LAK + Boltzmann transport with a constant mean free path gives hexagonal hafnium diboride (after r2SCAN structural relaxation) (remark: the same calculation in r2SCAN missed its lab check) an apparent charge-carrier density from the modulus of the mean Hall constant at 295 K of 0.461 ×10²² cm⁻³ and a Hall mobility at 295 K normalized to a 1 nm mean free path of 6.39 cm²/Vs. HSE06 + Boltzmann transport with a constant mean free path gives Zr3As2 (Pnma) (r2SCAN structure, axes b < c < a) (remark: the same calculation in r2SCAN missed its lab check) an apparent charge-carrier density from the modulus of the mean Hall constant at 295 K of 1.16 ×10²² cm⁻³ and a Hall mobility at 295 K normalized to a 1 nm mean free path of 1.67 cm²/Vs. HSE06 + Boltzmann transport with a constant mean free path gives trigonal Al₂YGe₂ (#164) (after r2SCAN structural relaxation) (remark: the same calculation in r2SCAN missed its lab check; so anisotropic that a polycrystal's value can lie far from the mean) an apparent charge-carrier density from the modulus of the mean Hall constant at 295 K of 1.05 ×10²² cm⁻³ and a Hall mobility at 295 K normalized to a 1 nm mean free path of 3.31 cm²/Vs. LAK + Boltzmann transport with a constant mean free path predicts that hexagonal hafnium triiodide (#193) (after r2SCAN structural relaxation) (remark: the same calculation in r2SCAN missed its lab check; without dispersion, so weakly bound layers or chains may lie too far apart; so anisotropic that a polycrystal's value can lie far from the mean) has an apparent charge-carrier density from the modulus of the mean Hall constant at 295 K of 0.0613 ×10²² cm⁻³. PBEsol + Boltzmann transport with a constant mean free path predicts that Zr4Al3 (P6/mmm) (r2SCAN structure) (remark: the same calculation in r2SCAN missed its lab check; may not be converged) has an apparent charge-carrier density from the modulus of the mean Hall constant at 295 K of 1.75 ×10²² cm⁻³ and a Hall mobility at 295 K normalized to a 1 nm mean free path of 2.21 cm²/Vs. r2SCAN + spin-orbit coupling + Boltzmann transport with a constant mean free path predicts that cubic PdLi₃ (#225) (after r2SCAN structural relaxation) (remark: the same calculation in r2SCAN missed its lab check) has an apparent charge-carrier density from the modulus of the mean Hall constant at 295 K of 2.28 ×10²² cm⁻³ and a Hall mobility at 295 K normalized to a 1 nm mean free path of 2.07 cm²/Vs. LAK + Boltzmann transport with a constant mean free path predicts that hexagonal HfNi₂Sb (#194) (after r2SCAN structural relaxation) (remark: the same calculation in r2SCAN missed its lab check; so anisotropic that a polycrystal's value can lie far from the mean) has an apparent charge-carrier density from the modulus of the mean Hall constant at 295 K of 1.73 ×10²² cm⁻³ and a Hall mobility at 295 K normalized to a 1 nm mean free path of 2.32 cm²/Vs. r2SCAN + spin-orbit coupling + Boltzmann transport with a constant mean free path predicts that HgTaS2 (R-3m) (r2SCAN structure) (remark: the same calculation in r2SCAN missed its lab check; without dispersion, so weakly bound layers or chains may lie too far apart; the lattice has imaginary phonons at 295 K in one or more functionals; so anisotropic that a polycrystal's value can lie far from the mean) has an apparent charge-carrier density from the modulus of the mean Hall constant at 295 K of 2.27 ×10²² cm⁻³ and a Hall mobility at 295 K normalized to a 1 nm mean free path of 1.40 cm²/Vs.